formula	case	method	remark	work of cleaving inside the CoSi, leaving its interfacial layer attached [J/m^2]
coincidence interface of B20 CoSi(001) with two sheets of graphene	matched at 4:15 surface cells, rotated by 15°, graphene strained by 0.8% and -3%	RPBE+D4	not checked against measurements; an idealized interface; the interface was relaxed in a higher electronic state; its electronic or magnetic state is unsure	5.18